Within r²SCAN on r²SCAN+rVV10 geometries, a wurtzite AlN (0001) slab model (space group P63mc, 7 cation layers, no substrate) (2×2 cell, with 3 × (OH⁻ added on the positive face and H⁺ added on the negative face) per 33 Å² cell) (remark: not checked against measurements) is found to have a surface energy (mean of both faces, relative to the crystal and free H2O at 0 K) of -0.1 J/m2, an energy relative to the bulk wurtzite (P63mc) phase and free H2O at 0 K of -21.6 meV per cation and an energy change from the bare film (per pair of charges put on the faces, taking up H2O, negative if favorable) of -5.583 eV. Within r²SCAN with spin–orbit coupling, tetragonal Hf3 Sb1 (I4̄) (r2SCAN structure) is found to have a mean Fermi velocity of 1.90 ×10⁵ m/s. Within PBEsol on HSE06 geometries, Ru on Hf's site in monoclinic HfO2 (P21/c) (charge +1, spin 3/2, about C1 symmetry, nucleus: Hf with 7 O at 2.03 to 2.22 Å, 3.18 Å from the atom with the most spin) is found to have a net spin on the atom (in its Voronoi cell) of 0.005 electrons. Sn(Si) in beta-Si₃N₄ (net spin 1 μB at charge -1 and 0 μB at charge -2) was studied in DD-r²SCAN (remark: one charge is never the lowest (negative U); it has rearranged away from the named sites; such values missed their lab check), where its relaxation energy (charge -1, from the geometry of charge -2) equals 1.33 eV and its relaxation energy (charge -2, from the geometry of charge -1) equals 2.83 eV. Within PBE0-D3(BJ)//ωB97X-D3(BJ), the reactant complex of the gas-phase reaction Ti(N(CH3)2)4 + C6H5OH → Ti(OC6H5)(N(CH3)2)3 + HN(CH3)2 (singlet; second reactant: a molecular model of a phenolic hydroxyl; surface modeled: an oxidised carbon mask, or a resist) (remark: not checked against measurements) is found to have an enthalpy at 298 K relative to the separated reactants of -39.9 kJ/mol. the reaction Ti(CH3NCH2)(N(CH3)2)* → Ti(N(CH3)2)* + CH3NCH2* on Si-terminated C54-TiSi2(111) was studied in optB88-vdW//rev-vdW-DF2 (remark: this method puts whole depositions too far uphill), where its reaction energy (each species adsorbed separately) equals -0.22 eV. Within r2SCAN, an O atom (bonded to 1 In, 1 Ga and 1 Zn; 3.31 Å from the defect) at an O vacancy (charge 0; the missing O was bonded to 3 In and 1 Zn; nearest metals Zn at 1.8 Å, In at 1.9 Å, In at 2.1 Å, In at 2.2 Å and In at 3.6 Å) in amorphous In-Ga-Zn-O (In:Ga:Zn = 2:1:1) (remark: not checked against measurements; a learned potential made the glass; includes a lasting rearrangement of the glass; with the core hole its sign may differ) is found to have an initial-state O 1s binding-energy shift (relative to its element's mean in the defect-free film) of -0.54 eV and an initial-state O 1s binding-energy shift (relative to the same atom without the defect) of -0.16 eV. Within HSE06-D3(BJ)//r²SCAN+rVV10 with a ωB97M-V cluster correction, the reaction O-SiHCl2* + H → O-SiCl2* + H2 (hydrogen abstraction by a radical; following O-H* + SiHCl3 → O-SiHCl2* + HCl; the grafted Si is bonded to one O of the surface) on α-cristobalite SiO₂(101) at a hydroxyl coverage of 4.9 nm⁻² (one OH per silanol Si) (1.63 nm² cell) (remark: not checked against measurements; no other adsorption site was searched) is found to have an adsorption energy before reaction (negative if bound) of 0.02 eV. Mn at the Σ7 (21-30)[0001] symmetric tilt grain boundary in hcp Ru (substituting for Ru, 3.28 solute atoms per nm²) was studied in LDA, where its magnetic moment of the Mn solute equals 3.30 μB. One Ar atom in amorphous sp²-bonded BN (at one cell's bottleneck, in a ring of 6 B and 6 N atoms, centred 1.79 Å from the nearest atom of the undisturbed glass, closest contact Ar to B 2.42 Å) was studied in r²SCAN on r²SCAN+rVV10 geometries (remark: not checked against measurements; the glass is a bond-switching model), where its barrier to permeation (highest point of the easiest path through the glass, relative to the free gas) equals 4.67 eV and its barrier to diffusion (highest point of the easiest path through the glass, relative to the lowest site) equals 4.78 eV. Pbca Hf₀.₅Zr₀.₅O₂ doped with 6.25% Ge on the cation sublattice plus 3.12% uncompensated vacancies on the O sublattice (stress-free, one quasi-random Hf15Zr15Ge2O62 cell) was studied in r²SCAN+rVV10 (remark: not checked against measurements), where its energy relative to the polar Pca21 phase equals -7.7 meV per formula unit. Within RPBE ΔSCF on r²SCAN+rVV10 geometries, an O atom (bonded to N) of intact adsorbed N2O on bare Rh(111) (coverage 1.01 per nm²) (remark: at best metastable, as a reacted form is lower) is found to have a core-level O 1s binding energy (from the Fermi level, calibrated to one measured line) of 530.64 eV. Within LAK ΔSCF on r²SCAN geometries, a Zn atom (neighbours O at 2.04, 2.04, 2.07 and 2.08 Å; H at 1.68 Å; nearest metal Zn at 2.72 Å; 1.68 Å from the defect) at interstitial H (charge -1; as H on metal; nearest metals Zn at 1.7 Å, Zn at 1.7 Å, Zn at 2.6 Å, In at 3.0 Å and Zn at 3.1 Å) in amorphous oxide of In and Zn in the atomic ratio 1:3 (remark: not checked against measurements; a learned potential made the glass; usually not the lowest form at this charge; includes a lasting rearrangement of the glass; without the cell's charged background, about 0.2 eV higher per unit of positive charge) is found to have a core-level Zn 2p binding-energy shift (relative to its element's mean in the defect-free film) of -0.30 eV. SiCl₃N(CH₃)₂(a) → SiCl₂N(CH₃)₂(a) + Cl(a) on the Si-terminated (111) face of NiSi₂ was studied in optB88-vdW//rev-vdW-DF2 (remark: the same calculation in rev-vdW-DF2 missed its lab check), where its activation barrier from the adsorbed reactant equals 0.84 eV and its energy of the transition state relative to the gas-phase reactant equals 0.09 eV. Within r²SCAN+rVV10, one Ni atom on free-standing single-layer trigonal-prismatic (1H) MoS₂ with one top-face S vacancy, at 4% biaxial tensile strain (where it lands from above, in a periodic sheet of 80 atoms) is found to have a highest filled level relative to the vacuum (on the atom's side) of -5.75 eV and a lowest empty level relative to the vacuum (on the atom's side) of -5.00 eV. Within HSE06 ΔSCF on r²SCAN+rVV10 geometries, an F atom (in ClF2; bonded to Cl) of reacted ClF3 (split into ClF2 (on In and O) and F (on Zn)) on bare non-crystalline InGaZnO₄ (coverage 0.86 per nm²) (remark: its lab check passed, but had no case like this; one small patch, and a learned potential made the glass; other products may be lower; less sure, as electrons probably drifted into a level that the hole pulls down) is found to have a core-level F 1s binding energy (from the vacuum level of the adsorbate-free surface, calibrated to one measured line) of 692.32 eV. Within B3LYP-D4/C-PCM with no outer waters, [PO₂(OH)₂]⁻(aq) (tetrahedral, singlet) is found to have a O-H bond length of the most positive H of 0.972 Å, a zero-point energy of 96.7 kJ/mol and a coordination number of P of 4. Within r2SCAN, P on Si's site in zinc-blende GeSi (F-43m) (ordered model, charge +1) is found to have a distance from P to Ge (the 4 nearest Ge) of 2.42 Å and a stretching force constant between P and Ge (the 4 nearest Ge) of 5.3 eV/Å². the polar Pca2₁ phase of ZrO₂ with 12.5 cat.% In and 12.5 cat.% Ta (stress-free, one quasi-random Zr24In4Ta4O64 cell, single domain, axis 1 the long one and 3 along the polarization as counted from fluorite) was studied in PBEsol (remark: not checked against measurements), where its elastic constant C11 equals 311 GPa, its elastic constant C22 equals 358 GPa, its elastic constant C33 equals 346 GPa, its elastic constant C23 equals 122 GPa, its elastic constant C13 equals 91 GPa and its elastic constant C12 equals 127 GPa. Within r2SCAN, Zr on In's site next to a vacancy of In in bixbyite In2O3 (Ia-3) (in the lowest form on its migration path) (remark: a rival form or path lies close; not checked against measurements) is found to have a lowest principal value of the elastic dipole (positive if it expands the crystal) (charge -2, Fermi level at the valence band top) of 2.6 eV, a middle principal value of the elastic dipole (positive if it expands the crystal) (charge -2, Fermi level at the valence band top) of 3.6 eV and a highest principal value of the elastic dipole (positive if it expands the crystal) (charge -2, Fermi level at the valence band top) of 8.8 eV. The reaction O-H* + Zr(NMe2)4 → O-Zr(NMe2)3* + HNMe2 (first ligand exchange) on hydroxylated m-ZrO₂(001) with 7.5 bridging OH groups per nm² (1.07 nm² cell) was studied in rev-vdW-DF2//r²SCAN+rVV10 (remark: not checked against measurements; other bonds change too), where its reaction energy (from the separated reactants to the separated products) equals -2.47 eV and its reaction energy (from the separated reactants to the adsorbed products, before desorption) equals -2.56 eV. In-for-Ta substitution in amorphous Ta₂N (mean over sites) was studied in r2SCAN (remark: not checked against measurements; a learned potential made the glass; only 1 site gave a value; sites were chosen for an easy hop of the host's atom), where its binding energy to a neighbouring Ta vacancy (positive if they attract) equals 0.90 eV. Within RPBE//rev-vdW-DF2, the reaction CH2NCH2* → CH2NCH* + H* on Mo/N-terminated β-Mo2N(001) (remark: the program warned about an electronic state) is found to have an activation barrier from the adsorbed reactant of 0.47 eV. Within optB88-vdW//rev-vdW-DF2, WO₂Br₂/W(110) (remark: the same calculation in rev-vdW-DF2 missed its lab check; a bond is so stretched that an adsorbate may be little more than its pieces) is found to have an adsorption energy (negative if bound) of -4.68 eV and a formation energy (against W(s), HBr(g), H2O(g) and H2(g)) of -5.91 eV. Within r2SCAN, an O₂_i molecule in a-In-Ga-Zn-O at an In:Ga:Zn atomic ratio of 1:3:2 (charge 0, as a triplet O2 molecule, with O bonded to no metal, and O bonded to no metal) (remark: a learned potential made the glass) is found to have a O-O bond length of 1.208 Å, a highest harmonic wavenumber of the defect's atoms, with the host held of 1560 cm-1 and a mean Bader charge of that O of -0.05 e. Within r²SCAN with HSE06 band edges, O on P's site in zinc-blende GaP (F-43m) (in the growth that favours it most, with chemical potentials relative to the elements of -3.37 eV for O and -0.88 eV for P) (remark: not checked against measurements) is found to have a formation energy with Fermi level at valence band top (charge +1) of 1.11 eV, a formation energy with Fermi level at valence band top (charge 0) of 2.40 eV, a formation energy with Fermi level at valence band top (charge -1) of 4.01 eV and a formation energy with Fermi level in mid gap of 2.24 eV. Within B3LYP-D4/C-PCM, the third intermediate in the aqueous cleavage of the Si-Ge bond of SiH2F-GeH3 (a cluster model of SiGe) by F⁻ (3 further explicit waters, etchant at 1 mol/L, associative path; at this point: with the bond broken and a new group on the center) is found to have a Si-Ge distance (bond to the leaving group) of 4.482 Å, a Si-O distance (new bond) of 1.948 Å and an angle between the new bond and the bond to the leaving group of 42 degrees. The reaction BH2* → BH* + H* (decomposition of an adsorbed fragment; the group's H moves to a surface C atom that is bonded to its site) at two bonded surface atoms (Si-BH2 and bare C) on otherwise hydrogen-covered 4H-SiC(112̄0) (1.07 nm² cell) was studied in r²SCAN+rVV10 (remark: other bonds change too; the surface rearranged as it relaxed), where its length of the new H-C bond in the product equals 1.10 Å. C at the Σ5 (210)[001] symmetric tilt grain boundary in bcc Nb (one solute atom per 0.98 nm²) was studied in RPBE (remark: the same calculation in r2SCAN missed its lab check), where its segregation energy from an interstitial site in bulk Nb (negative if bound) (most stable site) equals -0.76 eV. Cl-covered TiN(100) at a coverage of 5.6 Cl atoms/nm², starting from the clean surface (0.71 nm² cell) was studied in r²SCAN+rVV10, where its work function equals 5.92 eV and its change in work function from the unmodified surface equals 3.12 eV. a single Co adatom on free-standing pristine graphene under 6% biaxial tensile strain (where it lands) was studied in r²SCAN+rVV10 (remark: this method missed its lab check), where its distance from the sheet's mid-plane equals 1.42 Å. Within ωB97M-V//ωB97X-D3(BJ), the gas-phase dissociative electron attachment e⁻ + SiI(NMe2)3 → Si(NMe2)3 + I⁻ (remark: not checked against measurements) is found to have a thermochemical threshold energy at 0 K of 0.69 eV.